Calculated properties

Within r²SCAN+rVV10 with HSE06 band edges, a Vac_Se center in ordered CdTe0.2Se0.8 (No. 156) (at (0, 0, 0.12), Wyckoff 1a) (remark: further charges may be stable) is found to have a transition level above valence band (+2/0) of 0.19 eV and a transition level below conduction band (+2/0) of 0.67 eV. O vacancy in delafossite YCuO2 (R-3m) (in the growth that favours it most) was studied in r²SCAN with HSE06 band edges (remark: further charges may be stable), where its formation energy with Fermi level at valence band top (charge +2) equals 1.57 eV, its formation energy with Fermi level at valence band top (charge +1) equals 2.58 eV and its formation energy with Fermi level at valence band top (charge 0) equals 3.97 eV.